Calculated properties

* Sc₂S₂Se [No. 119]: DFT (LDA) formation energy from the elements -1.7 eV per atom
* Au₂P₃TeI₂ [No. 6]: DFT (PBEsol) formation energy from the elements 0.0 eV per atom